Computed values

We ran GGA-PBE on tetragonal In4GaPAs4 in I4mm, tetragonal (-1.5% uniaxial strain along [100]) and found that its lattice constant c is 28.27 Å, its density is 6.378 g/cm³, its mean distance to the nearest neighbour is 2.740 Å, its shortest distance from P to its first shell of neighbours is 2.532 Å, its longest distance from P to its first shell of neighbours is 2.869 Å and its mean transverse strain is 0.541 %.
When tetragonal SrLaGaO4 in I4mm, tetragonal (-1.5% biaxial strain in the (100) plane) is calculated with GGA-PBEsol, the lattice constant c is 12.30 Å, the density is 6.608 g/cm³, the mean distance to the nearest neighbour is 2.080 Å, the shortest distance from O to its first shell of neighbours is 1.896 Å, the longest distance from O to its first shell of neighbours is 2.375 Å and the strain normal to the (100) plane is 1.277 %. In the lab, unstrained SrLaGaO4 (K2NiF4 type, I4/mmm) shows a density of 6.388 g/cm³.
When orthorhombic ScPb2NbO6 in Pmm2, orthorhombic (-1.6% uniaxial strain along [010]) is calculated with r²SCAN (remark: doubtful), the lattice constant c is 4.346 Å and the shortest distance from Nb to its first shell of neighbours is 1.811 Å.
When hexagonal WMoS2Te2 in P-6m2, hexagonal (-1% biaxial strain in the (10-10) plane) is calculated with rev-vdW-DF2, the lattice constant c is 13.07 Å, the density is 7.891 g/cm³, the mean distance to the nearest neighbour is 2.577 Å, the shortest distance from W to its first shell of neighbours is 2.710 Å, the longest distance from W to its first shell of neighbours is 2.717 Å and the strain normal to the (10-10) plane is 0.611 %.
We ran GGA-PBE on Cu3F2Br4 in I4/mmm (remark: doubtful) and found that its lattice constant c is 7.748 Å.
We ran rev-vdW-DF2 on hexagonal Ga2SbBr in P-6m2, hexagonal (remark: doubtful) and found that its lattice constant c is 20.03 Å.
When tetragonal CaCdMo2O8 in I-4, tetragonal (-1% biaxial strain in the (100) plane) is calculated with GGA-PBEsol, the lattice constant c is 11.07 Å, the density is 5.302 g/cm³, the mean distance to the nearest neighbour is 1.872 Å, the shortest distance from Cd to its first shell of neighbours is 2.369 Å, the longest distance from Cd to its first shell of neighbours is 2.425 Å and the strain normal to the (100) plane is 1.003 %.
We ran GGA-PBEsol on hexagonal SiO2 in P6_222, hexagonal (-1.2% biaxial strain in the (10-10) plane) and found that its lattice constant c is 5.521 Å, its density is 2.399 g/cm³, its mean distance to the nearest neighbour is 1.621 Å, its shortest distance from Si to its first shell of neighbours is 1.619 Å, its longest distance from Si to its first shell of neighbours is 1.623 Å and its strain normal to the (10-10) plane is 1.265 %. Experiment gives unstrained SiO2 (β-quartz, P6222) a = 5.01, c = 5.47 Å and a density of 2.53 g/cm³ (high-temperature phase).
When Ga2TeSe in P3m1 (+0.8% uniaxial strain along [11-20]) is calculated with PBE+D3(BJ), the lattice constant c is 32.33 Å, the density is 5.261 g/cm³, the mean distance to the nearest neighbour is 2.517 Å, the shortest distance from Ga to its first shell of neighbours is 2.440 Å, the longest distance from Ga to its first shell of neighbours is 2.647 Å and the mean transverse strain is -0.191 %.
We ran GGA-PBEsol on LaScInN3 in Imm2 (remark: doubtful) and found that its lattice constant c is 10.92 Å.
We ran GGA-PBE on Rb4Au7Sn2 in R-3m (+2.25% biaxial strain in the (11-20) plane) and found that its lattice constant c is 30.20 Å, its density is 7.731 g/cm³, its mean distance to the nearest neighbour is 2.993 Å, its shortest distance from Au to its first shell of neighbours is 2.662 Å, its longest distance from Au to its first shell of neighbours is 2.835 Å and its strain normal to the (11-20) plane is -2.543 %. When unstrained Rb4Au7Sn2 (R-3m) is measured, a = 6.801, c = 29.09 Å (single crystal, single-crystal X-ray diffraction).
We ran r²SCAN on tetragonal Na3V6N11 in P4bm, tetragonal (+2.4% biaxial strain in the (100) plane) and found that its lattice constant c is 5.219 Å, its density is 3.076 g/cm³, its mean distance to the nearest neighbour is 1.903 Å, its shortest distance from N to its first shell of neighbours is 1.756 Å, its longest distance from N to its first shell of neighbours is 1.878 Å and its strain normal to the (100) plane is -2.027 %.
We ran GGA-PBE on tetragonal Hf2Ni2Sn in P4/mbm, tetragonal (+0.75% uniaxial strain along [100]) and found that its lattice constant c is 3.386 Å, its density is 11.56 g/cm³, its mean distance to the nearest neighbour is 2.638 Å, its shortest distance from Ni to its first shell of neighbours is 2.521 Å, its longest distance from Ni to its first shell of neighbours is 2.815 Å and its mean transverse strain is -0.255 %.
When tetragonal K2Si2O5 in I4_1/a, tetragonal (-2% biaxial strain in the (110) plane) is calculated with GGA-PBEsol, the lattice constant c is 7.536 Å, the density is 2.445 g/cm³, the mean distance to the nearest neighbour is 1.821 Å, the shortest distance from K to its first shell of neighbours is 2.559 Å, the longest distance from K to its first shell of neighbours is 2.598 Å and the strain normal to the (110) plane is 2.981 %. Experiment gives unstrained K2Si2O5 (phase not stated) a density of 2.456 g/cm³ (298 K).
When tetragonal BiCoS3 in P4mm, tetragonal (-2% uniaxial strain along [001]) is calculated with GGA-PBEsol (remark: doubtful), the lattice constant c is 5.760 Å.
When MnIrGa2 in P4/mmm (+0.5% uniaxial strain along [100]) is calculated with GGA-PBEsol, the lattice constant c is 6.457 Å, the density is 11.98 g/cm³, the mean distance to the nearest neighbour is 2.595 Å, the shortest distance from Ir to its first shell of neighbours is 2.607 Å, the longest distance from Ir to its first shell of neighbours is 3.228 Å and the mean transverse strain is -0.164 %.
When rhombohedral ordered HgSe0.5Te0.5 in R3m, rhombohedral (+2% biaxial strain in the (10-10) plane) is calculated with GGA-PBEsol, the lattice constant c is 22.34 Å, the density is 7.839 g/cm³, the mean distance to the nearest neighbour is 2.708 Å, the shortest distance from Se to its first shell of neighbours is 2.663 Å, the longest distance from Se to its first shell of neighbours is 2.726 Å and the strain normal to the (10-10) plane is -2.212 %.
We ran r²SCAN on rhombohedral ordered Hf0.6Zr0.4N in R-3m, rhombohedral (-1% uniaxial strain along [1-100]) and found that its lattice constant c is 39.62 Å, its density is 11.20 g/cm³, its mean distance to the nearest neighbour is 2.238 Å, its shortest distance from Zr to its first shell of neighbours is 2.306 Å, its longest distance from Zr to its first shell of neighbours is 2.324 Å and its mean transverse strain is 0.291 %.
We ran DFT-LDA on tetragonal PdNi2Si3 in P4mm, tetragonal (+2% uniaxial strain along [100]) and found that its lattice constant c is 14.33 Å, its density is 7.064 g/cm³, its mean distance to the nearest neighbour is 2.314 Å, its shortest distance from Pd to its first shell of neighbours is 2.397 Å, its longest distance from Pd to its first shell of neighbours is 2.761 Å and its mean transverse strain is -0.926 %.
When Pb2SnNb3O9 in P-3m1 (-2% uniaxial strain along [11-20]) is calculated with GGA-PBEsol, the lattice constant c is 7.044 Å, the density is 8.071 g/cm³, the mean distance to the nearest neighbour is 2.174 Å, the shortest distance from O to its first shell of neighbours is 2.015 Å, the longest distance from O to its first shell of neighbours is 2.021 Å and the mean transverse strain is 0.956 %.
We ran GGA-PBEsol on rhombohedral Y3AlO6 in R3, rhombohedral (-3.6% uniaxial strain along [11-20]) and found that its lattice constant c is 14.35 Å, its density is 5.228 g/cm³, its mean distance to the nearest neighbour is 2.017 Å, its shortest distance from Y to its first shell of neighbours is 2.144 Å, its longest distance from Y to its first shell of neighbours is 2.406 Å and its mean transverse strain is 1.423 %.
When Ti in P6/mmm (+0.5% uniaxial strain along [11-20]) is calculated with GGA-PBE, the lattice constant c is 2.830 Å, the density is 4.624 g/cm³, the mean distance to the nearest neighbour is 2.702 Å, the shortest distance from Ti to its first shell of neighbours is 2.638 Å, the longest distance from Ti to its first shell of neighbours is 3.006 Å and the mean transverse strain is -0.128 %. As measured, unstrained Ti (phase not stated) has a density of 4.51 g/cm³ (one of several solid forms). As measured, unstrained Ti (ω, P6/mmm) has a = 4.625, c = 2.813 Å.
We ran GGA-PBEsol on Pt6GeSi2 in P31m (+2.25% biaxial strain in the (0001) plane) (remark: doubtful: the cell's symmetry or starting geometry may have kept it from a lower structure) and found that its lattice constant c is 3.373 Å, its density is 16.23 g/cm³, its mean distance to the nearest neighbour is 2.440 Å, its shortest distance from Si to its first shell of neighbours is 2.376 Å, its longest distance from Si to its first shell of neighbours is 2.376 Å and its strain normal to the (0001) plane is -3.420 %.
When tetragonal Pb2F2ClBr in P4mm, tetragonal (+3% uniaxial strain along [100]) is calculated with GGA-PBE, the lattice constant c is 7.617 Å, the density is 6.986 g/cm³, the mean distance to the nearest neighbour is 2.765 Å, the shortest distance from Pb to its first shell of neighbours is 2.521 Å, the longest distance from Pb to its first shell of neighbours is 2.639 Å and the mean transverse strain is -1.356 %.